PBEsol on HSE06 geometries gives nickel in an interstitial position next to substitutional zinc in diamond cubic elemental silicon (space group No. 227) (charge -1, spin 1/2, about Cs symmetry, nucleus: Si with 4 Si at 2.36 Å, 5.88 Å from the atom with the most spin, mean of 2 alike) a ∫(ρ↑ − ρ↓) dV over the atom's Voronoi cell of 0.020 electrons.
DFT (r2SCAN) predicts that magnesium hopping between interstitial positions in ZrN (zirconium(III) nitride) (space group No. 225) (remark: not checked against measurements) has an Em (3D) of 1.86 eV and a formation energy of the highest transition state for Mg migration, referenced to bulk Mg of 10.38 eV.
PBEsol ΔSCF on r2SCAN+rVV10 geometries predicts that an F atom (in F5Mo; bonded to Mo, and to Y of the surface) of reacted MoF6 (split into F5Mo (on O and Y) and F (on Y)) on Y2O3(111) (bixbyite, clean surface) (surface concentration Γ = 0.52 nm⁻²) (remark: its lab check passed, but had no case like this; other products may be lower; less sure, as electrons probably drifted into a level that the hole pulls down) has a F 1s core ionization energy (relative to the vacuum level of the surface with no adsorbate, calibrated using one experimental peak) of 690.27 eV.
harmonic transition-state theory on RPBE//rev-vdW-DF2 predicts that the reaction CH3CC* → CH2CC* + H* on Al-terminated NiAl(100) has a log10 kf(200 °C) in s⁻¹ of -0.2, a log10 kf(300 °C) in s⁻¹ of 2.0, a log10 kf(400 °C) in s⁻¹ of 3.6 and a log10 of the reverse rate constant in s⁻¹ at 300 °C, per site at unit coverages of 0.5.
optB88-vdW//rev-vdW-DF2 gives the reaction Hf(N(CH3)2)3(NH)* → Hf(N(CH3)2)2(NH)* + N(CH3)2* on Hf/N-terminated HfN(100) (remark: the same calculation in rev-vdW-DF2 missed its lab check) an activation energy (Ea) relative to the adsorbed reactant state of 1.00 eV.
HSE06 on r2SCAN+rVV10 geometries predicts that Y-substituted wurtzite Al0.67Sc0.33N (16.7% cation-site substitution) ((0001) film, εxx = εyy = +1%, single SQS cell (Al24Sc16Y8N48), lowest unconstrained switching pathway found, 48 f.u. switched) has a calculated bandgap energy (at the transition state) of 3.17 eV.
rev-vdW-DF2 predicts that the reaction Ru(CH2CHCHCH2)(PhEt)* → Ru(CH2CHCHCH2)* + PhEt* on Ru(0001) precovered with 1.3 PhEt per nm² (1.59 nm² cell, PhEt: ethylbenzene) (remark: an earlier saddle may be higher) has a zero-point vibrational energy correction to the forward reaction barrier of -0.01 eV.
RPBE predicts that HfO2 (hafnium(IV) oxide) (space group No. 29) (polar o-phase (b < c < a setting), (001)[100] shear, remaining stresses relaxed) (remark: the same calculation in r2SCAN missed its lab check; the functionals may not fail in the same way) has a theoretical shear strength at the first true-stress peak of 1.91 GPa.
HSE06 on r2SCAN+rVV10 geometries predicts that a bilayer of α-In2Se3-type Al2Te3 (fourfold side down) in AbBcA BcCaB stacking (stacking listed bottom to top, anions in uppercase) (remark: not checked against measurements; rough, as the gap is nearly or fully closed) has a calculated bandgap energy of 0.07 eV.
DFT (r2SCAN) gives an O atom (bonded to 1 In, 2 Ga and 1 Zn; 3.58 Å from the defect) at interstitial H (charge +1; as a hydroxyl; nearest metals Zn at 2.3 Å, Ga at 2.3 Å, Zn at 2.8 Å, Ga at 2.9 Å and Ga at 3.0 Å) in amorphous mixed oxide of indium, gallium and zinc in the atomic proportions 1:3:2 (remark: not checked against measurements; a learned potential made the glass; includes a lasting rearrangement of the glass; without the cell's charged background, about 0.2 eV higher per unit of positive charge; with the core hole its sign may differ) an O 1s XPS binding energy shift (initial-state approximation) referenced to the mean of all O sites in the defect-free film of 0.09 eV and an initial-state ΔBE(O 1s) vs. the same atom without the defect of -0.06 eV.
PBEsol + non-self-consistent spin-orbit coupling on rescaled r2SCAN geometries gives a freestanding nanowire (growth direction [110], diameter 0.84 nm) of Ta2Si (ditantalum silicide) (space group No. 140) (30 atoms/cell, cell formula Ta20Si10, 300 K, I ∥ wire axis) (remark: not checked against measurements; partly reconstructed from the ideal cut; run without spin, though it may be magnetic) a ballistic conductance at -0.2 eV relative to the Fermi level of 1.78 G₀, a ballistic conductance at -0.1 eV relative to the Fermi level of 1.86 G₀, a ballistic conductance at +0.1 eV relative to the Fermi level of 2.32 G₀ and a ballistic conductance at +0.2 eV relative to the Fermi level of 1.49 G₀.
r2SCAN ΔSCF gives an O atom (of a hydroxyl; neighbours Zn at 2.01 Å (which has 4 O), Zn at 2.04 Å (4 O), Zn at 2.11 Å (4 O); H at 0.992 Å; 0.99 Å from the defect) at interstitial H (charge -1; as a hydroxyl; nearest metals Zn at 2.4 Å, Ga at 2.4 Å, Zn at 2.5 Å, Zn at 2.7 Å and Zn at 2.7 Å) in amorphous Ga-Zn oxide (Ga:Zn = 1:5) (remark: a learned potential made the glass; metals trap two of the electrons, and in HSE06 such forms are almost never as stable as charge +1; includes a lasting rearrangement of the glass; without the cell's charged background, about 0.2 eV higher per unit of positive charge) an O 1s binding energy relative to the average for oxygen in the defect-free film of 0.65 eV.
r2SCAN ΔSCF gives an In atom (with a share of the trapped electrons; neighbours O at 2.10, 2.18, 2.29, 2.35 and 2.39 Å; nearest metal In at 2.79 Å; 2.73 Å from the defect) at interstitial H (charge -1; as a hydroxyl; nearest metals Ga at 2.3 Å, Ga at 2.6 Å, In at 2.6 Å, Ga at 2.7 Å and In at 2.7 Å) in amorphous In-Ga oxide (In:Ga = 1:1) (remark: not checked against measurements; a learned potential made the glass; metals trap two of the electrons, and in HSE06 such forms are almost never as stable as charge +1; includes a lasting rearrangement of the glass; without the cell's charged background, about 0.2 eV higher per unit of positive charge) an In 3d binding energy relative to the average for indium in the defect-free film of -0.30 eV.
LC-ωPBE-D3(BJ)/SMD//B3LYP-D4 with no outer waters predicts that the aqueous conversion of [Cu(C6H18N4)]⁺ (roughly tetrahedral, singlet, ligand bound by 4 amine N) to [Cu(C6H18N4)(H2O)]⁺ (tetrahedral, singlet, ligand bound by 3 amine N) (balanced by liquid water; ligand, in any protonation state: triethylenetetramine) (remark: not checked against measurements) has a ΔG°(25 °C) of 39.0 kJ/mol.
HSE06 on r2SCAN geometries predicts that an O atom (neighbours In at 2.11 Å (which has 5 O), In at 2.14 Å (6 O), In at 2.18 Å (5 O); 3.76 Å from the defect) at an O vacancy with one H 2.5 Å away (charge -1; as H on metal; the missing O was bonded to 3 In; the metals nearest to the vacant site are In at 1.7 Å, In at 2.0 Å, In at 2.5 Å, In at 3.3 Å and In at 4.0 Å) in In2O3 in the amorphous phase (remark: such values missed their lab check; a learned potential made the glass; it may ionize in a larger cell; metals trap two of the electrons, and in HSE06 such forms are almost never as stable as charge +1) has a nuclear quadrupole coupling constant C_Q of ¹⁷O of 5.12 MHz and an asymmetry parameter η of the electric field gradient tensor of 0.54.
hybrid DFT (HSE06) gives B on Ga's site next to a vacancy of As in zinc-blende GaAs (space group F-43m) (charge 0, spin 1/2, about Cs symmetry, nucleus: As with 4 Ga at 2.44 to 2.50 Å, 6.59 Å from the atom with the most spin, mean of 2 alike) (remark: this charge is never the stable one; the isotropic part lacks core polarization; in a test radical the isotropic part was over 25% off the all-electron value) a ⁷⁵As hyperfine principal component A1 (ordered by increasing magnitude) of 44.2 MHz, an intermediate-magnitude principal value of the ⁷⁵As hyperfine tensor of 44.7 MHz and an arsenic-75 hyperfine tensor eigenvalue with the largest absolute value of 49.4 MHz.
ωB97M-V/SMD//B3LYP-D4 with 12 explicit outer waters predicts that the formation of [Mo(C4H3O6)(OH)(H2O)2] from [Mo(OH)4(H2O)2] and C4H6O6 in aqueous solution with release of 3 H2O (ligand, in any protonation state: L-tartrate) (remark: not checked against measurements, and ωB97M-V/SMD's mean absolute error on binding constants is 2.5 log units) has a base-10 logarithm of the equilibrium constant at 25 °C of 8.7 and a ΔrG° at 25 °C of -49.4 kJ/mol.
PBEsol on HSE06 geometries predicts that As on In's site in zinc-blende InP (space group F-43m) (charge +1, spin 1/2, about Td symmetry, nucleus: In with 4 P at 2.56 Å, 4.97 Å from the atom with the most spin, mean of 12 alike) has a ∫(ρ↑ − ρ↓) dV over the atom's Voronoi cell of 0.000 electrons.
DD-r2SCAN predicts that an oxygen-on-arsenic substitution in zincblende aluminium arsenide (total magnetic moment 0 μB for q = +1 and 1 μB for q = 0) (remark: such barriers missed their lab check, and real ones can be far lower) has a classical thermal barrier for hole capture from the 1D configuration-coordinate model, starting charge state 0 of 0.58 eV and a Marcus barrier for hole capture in charge state 0 of 0.50 eV.
ωB97X-D3(BJ) gives the product complex of the gas-phase abstraction Cu(P(CH3)3)(acac) + O → Cu(CH3C(O)CHC(CH2)O)(P(CH3)3) + OH (triplet; acac: acetylacetonate) a C–H distance (bond broken in the reaction) of 4.50 Å, a Mayer bond order of the reaction's scissile C–H bond of 0.00, a r_O–H (bond formed during the reaction) of 0.96 Å and a Mayer bond order of the O–H bond formed in the reaction of 0.96.
r2SCAN with HSE06 band edges predicts that a rhenium-on-tantalum substitution in anosovite-type tritantalum pentanitride (Wyckoff position 8f, coordinated by 6 N at 2.09 Å on average, μ_Re − μ_Re(element) = 0 eV and μ_Ta − μ_Ta(element) = -1.68 eV) (remark: not checked against measurements) has a formation energy at the VBM for charge state +2 of -0.33 eV, a formation energy at the VBM for charge state +1 of 1.05 eV, a formation energy at the VBM for charge state 0 of 2.72 eV, a formation energy at the VBM for charge state -1 of 4.72 eV, a formation energy at the VBM for charge state -2 of 6.90 eV and a formation energy at the VBM for charge state -4 of 11.94 eV.
r2SCAN+rVV10 gives Fe_i (within the layer) in free-standing single-layer InSe (remark: the carrier is lower when delocalised; the same atoms are lower as another defect; its charges may be different centres; such values missed their lab check) an acceptor level (0/-) above Ev of 2.66 eV, an acceptor level (0/-) below Ec of -0.58 eV and an ε(0/-1) vs. vacuum of -3.61 eV.
HSE06 on r2SCAN geometries predicts that a Ga atom (bonded to 4 O; 3.87 Å from the defect) at an O vacancy holding two H (charge +2; as one H on metal and a hydroxyl; the missing O was bonded to 2 Ga and 1 Zn; nearest metals Ga at 1.8 Å, Ga at 1.9 Å, Zn at 3.2 Å, Ga at 3.4 Å and Ga at 3.5 Å) in amorphous Ga-Zn oxide (Ga:Zn = 2:1) (remark: such values missed their lab check; a learned potential made the glass) has a nuclear quadrupole coupling constant C_Q of ⁷¹Ga of -22.7 MHz.
rev-vdW-DF2 on r2SCAN+rVV10 geometries predicts that Ca adatom on a free-standing 1H-WSe2 monolayer containing a single top-layer Se vacancy (remark: not checked against measurements) has an energy barrier for penetration through the sheet from above, measured from the landing site of 5.94 eV and an energy barrier for penetration through the sheet from below, measured from the landing site of 4.36 eV.
ωB97M-V//r2SCAN+rVV10 gives the reaction O-V(NMe2)3* → O-V(NMe2)(NMeCH2)* + HNMe2 (hydrogen transfer between ligands; following O-H* + V(NMe2)4 → O-V(NMe2)3* + HNMe2; the grafted V is bonded to one O of the surface) on α-cristobalite SiO2(101) terminated by 4.9 non-geminal single silanol groups per nm² (cell cross-section 1.63 nm² parallel to the surface) (remark: not checked against measurements; the reference surface isn't in its lowest form) a product desorption energy of 0.93 eV.
LAK on r2SCAN geometries gives a Ga atom (bonded to 4 O; 2.57 Å from the defect) at interstitial H (charge -1; as a hydroxyl; nearest metals Ga at 2.6 Å, In at 2.7 Å, Ga at 2.8 Å, Ga at 2.9 Å and Ga at 3.2 Å) in amorphous indium gallium oxide with an atomic In:Ga ratio of 1:5 (remark: such values missed their lab check; a learned potential made the glass; metals trap two of the electrons, and in HSE06 such forms are almost never as stable as charge +1; includes a lasting rearrangement of the glass) a nuclear quadrupole coupling constant C_Q of ⁷¹Ga of -12.9 MHz.
RPBE on r2SCAN geometries predicts that Ga migration by the vacancy mechanism in NbN (space group P-6m2) (on Nb's site, paired with a vacancy of Nb, rich limits set by the pure elements or spontaneous vacancies, ignoring other compounds) (remark: the same calculation in r2SCAN missed its lab check; diffusion in real samples may be far faster) has an Ea for diffusion, equilibrium cv, Nb-rich of 5.18 eV and an Ea for diffusion, equilibrium cv, N-rich of 3.27 eV.
LAK on r2SCAN geometries predicts that an O atom (bonded to 3 Zn; to 4 Zn without the defect; 1.63 Å from the defect) at interstitial H (charge +1; as a hydroxyl; nearest metals Zn at 2.3 Å, Zn at 2.4 Å, Zn at 2.8 Å, Zn at 2.8 Å and Zn at 2.8 Å) in amorphous indium zinc oxide with an atomic In:Zn ratio of 1:5 (remark: such values missed their lab check; a learned potential made the glass) has a nuclear quadrupole coupling constant C_Q of ¹⁷O of 3.34 MHz.
PBEsol on HSE06 geometries gives a zinc-on-tin substitution next to a tantalum-on-tin substitution in cassiterite (tin(IV) oxide) (charge 0, spin 1/2, about Cs symmetry, nucleus: Ta with 6 O at 1.86 to 2.09 Å, part of the defect, 4.92 Å from the atom with the most spin) (remark: transition-metal guests' couplings missed their lab check; the PAW potential made test molecules' isotropic parts too large; the isotropic part lacks core polarization) a Fermi contact term of the ¹⁸¹Ta hyperfine coupling of -1.09 MHz.
harmonic transition-state theory on RPBE//rev-vdW-DF2 predicts that the reaction SiHCl3* → SiCl3* + H* on Si-terminated tetragonal MoSi2(112) precovered with 1.8 C6H6 per nm² (1.65 nm² cell) (remark: only an estimate, as no saddle converged; may be too fast, as any rise to the separated fragments isn't counted; the reactant is unbound in this method, so this means little) has a log10 kf(200 °C) in s⁻¹ of 4.5, a log10 kf(300 °C) in s⁻¹ of 5.8 and a log10 kf(400 °C) in s⁻¹ of 6.8.
DFT (r2SCAN) predicts that substitutional lithium in diamond (carbon) (total magnetic moment 2 μB for q = -1 and 1 μB for q = -2) (remark: this method missed its lab check) has a double acceptor level (-/2-) above Ev of 2.83 eV and a double acceptor level (-/2-) below Ec of 1.53 eV.
rev-vdW-DF2//r2SCAN+rVV10 gives the etch step F2(g) → F (on 1 Cu) + F (on 3 Cu), with the surface's Cu-Cu and Cu-Cu formed, and Cu-Cu and Cu-Cu parted (F2 breaking its F-F bond) on pristine Cu2O(111) (computational cell spanning 1.24 nm² in the surface plane) (remark: not checked against measurements; a state is metallic, and so sensitive to the k-mesh; the surface is metastable, as it has a lower form) a product energy relative to the separated reactants of -5.26 eV.